{"compound": "Ru", "space_group": "P63/mmc", "system": "Mo impurity on the (0001) surface, unreconstructed vicinal (01-19), alternating A/B steps, avg. terrace width 10.5 Å, substitution site: edge Ru of close-packed A step (square microfacet), 1 Mo/8.1 Å of step", "method": "r2SCAN+rVV10 on rescaled PBEsol geometries", "μ(Mo) [μB]": 0.0}